First-principles data

Cu1 F4 Na1 in #127 by r²SCAN → ΔEf -2.1 eV/atom